First-principles data

- KAg5F8 in P1: r2SCAN shifted to the HSE06 gap long-wavelength refractive index 2.41, high-frequency dielectric constant ε_∞ 5.81, n at 589 nm 1.47, long-wavelength birefringence 1.098, birefringence Δn at 589 nm 0.210, direct optical absorption onset E_onset at 1 μm⁻¹ 1.17 eV
- Y6Pt2Te3S in C2/m: r2SCAN+rVV10 plasma frequency 1.91 eV, v_F,rms 2.73 ×10⁵ m/s, ρ·λ 40.6 ×10⁻¹⁶ Ω m², smallest principal plasma frequency 1.67 eV, max. plasma freq. 2.25 eV, ρ × λ (best axis) 33.2 ×10⁻¹⁶ Ω m²
- BaLaCuSi3 in Fmmm: r2SCAN meta-GGA spectral position of the reflectivity minimum 540 nm, reflectance at the dip 42 %
- tetragonal VFe2Pt9 in P4/mmm, no. 123: r2SCAN meta-GGA bulk elastic modulus 252 GPa
- cubic Sc6Al2CN in Fm-3m, no. 225: r2SCAN meta-GGA shear modulus 92.8 GPa, modulus of elasticity in tension 218 GPa, Poisson ratio (ν) 0.17, D_calc 3.29 g/cm^3, bulk modulus of elasticity 111 GPa, A_U 0.00
- ScPtSn in P-62m: r2SCAN meta-GGA (remark: metallic, and in good metals electrons carry most of the heat) K/μ 2.52, longitudinal speed of sound 4.42 km/s, transverse wave speed c_T 2.25 km/s, average sound velocity 2.52 km/s, Debye temperature 279 K, minimum lattice thermal conductivity 0.69 W/m·K
- cubic RuPtP in F-43m, no. 216: r2SCAN meta-GGA N(E_F) with SOC 0.32 per eV per atom, SOC-corrected cohesive energy 5.40 eV/atom
- monoclinic Mg3Ag2Zn4 in C2/m, no. 12: r2SCAN meta-GGA interband contribution to ε_2 at 0.5 eV 50, interband contribution to ε_2 at 0.75 eV 49, interband contribution to ε_2 at 1 eV 68, interband contribution to ε_2 at 1.25 eV 51, interband contribution to ε_2 at 1.5 eV 36, interband contribution to ε_2 at 2 eV 26
- CuZnPu2O8 in Cmmm: r2SCAN+U avg. Bader vol. (Cu) 9.3 Å³, avg. Bader vol. (Zn) 9.2 Å³, avg. Bader vol. (Pu) 14.1 Å³, avg. Bader vol. (O) 12.5 Å³
- tetragonal Ni9IrZn2 in P4/mmm, no. 123: r2SCAN meta-GGA saturation magnetisation μ_0M_s 0.48 T, electron spin polarisation at ε_F -42 %
- monoclinic BaAu2Bi2 in P21/m, no. 11: r2SCAN+rVV10 shear modulus 19.1 GPa, modulus of elasticity in tension 52.0 GPa, Poisson ratio (ν) 0.36, D_calc 11.1 g/cm^3, bulk modulus of elasticity 63.9 GPa, A_U 0.60
- rhombohedral Rb3Sc(OH)6 in R-3c, no. 167: r2SCAN meta-GGA K/μ 2.18, longitudinal speed of sound 3.69 km/s, transverse wave speed c_T 1.97 km/s, average sound velocity 2.20 km/s, Debye temperature 276 K, minimum lattice thermal conductivity 0.76 W/m·K